Q: What does HSE06 with spin–orbit coupling give for electron carriers in orthorhombic GaAlO3 (Pna21)?
A: The S (300 K, doping 1e+18 cm⁻³) is -357 μV K⁻¹, the S (300 K, doping 1e+19 cm⁻³) is -171 μV K⁻¹ and the S (300 K, doping 1e+20 cm⁻³) is -49 μV K⁻¹.